{"compound": "HfZrO₄", "space_group": "Pc", "system": "complex of a N substitutional on O and a N substitutional on O, polar o-phase, (001)-layered Hf/Zr superlattice, q = -1, spin-1/2, sites: O with 2 Hf + 1 Zr at 2.11 Å on average, and O with 2 Hf + 2 Zr at 2.19 Å on average, ~C1 local symmetry", "method": "DD-PBE0 on HSE06 geometries", "remark": "this charge is never the stable one", "net spin on all the Hf atoms [electrons]": 0.00, "net spin on all the N atoms [electrons]": 0.87, "net spin on all the O atoms [electrons]": 0.14, "net spin on all the Zr atoms [electrons]": -0.01}